First-principles data

HSE06 hybrid DFT gives Sn2Pb3Si3 (space group Amm2) (-0.75% biaxial strain in the (001) plane) a calculated band gap of 0.0 eV.
DD-RSH-CAM gives SrHfP2O8 (space group P-3m1) a calculated band gap of 8.3 eV.